At the DD-RSH-CAM level, a Ti-on-Zn substitution in TeZn shows a minimum Ti–Te interatomic distance in charge state +1 of 2.68 angstrom, a Ti displacement from the ideal lattice site, charge state +1 of 0.10 angstrom, a minimum Ti–Te interatomic distance in charge state 0 of 2.72 angstrom and a Ti displacement from the ideal lattice site, charge state 0 of 0.05 angstrom.

At the HSE06 level, an interstitial Ti atom in rhombohedral GeTe (remark: this charge state isn't settled) shows a minimum Ti–Te interatomic distance in charge state +2 of 2.78 angstrom and a minimum Ti–Ge interatomic distance in charge state 0 of 2.77 angstrom.